{"compound": "Ca2CoWO6", "space_group": "R3", "method": "r2SCAN+U", "m_e* (∥ ab) [m0]": 1.8, "effective electron mass in the c direction [m0]": 37}
{"compound": "KTlCaCl4", "space_group": "I4mm", "method": "r2SCAN+rVV10", "energy above the ground-state hull [meV atom⁻¹]": 65, "cohesive energy E_c [eV per atom]": 3.70, "ρ [g/cm3]": 3.24, "E_form (SOC) [eV per atom]": -2.136}
{"compound": "Sr2ScTaO6", "space_group": "P21/c", "method": "r2SCAN meta-GGA", "B_0 [GPa]": 165}
{"compound": "CuMnV4O12", "space_group": "C2", "method": "r2SCAN+U", "energy above the ground-state hull [meV atom⁻¹]": 14, "ρ [g/cm3]": 3.53}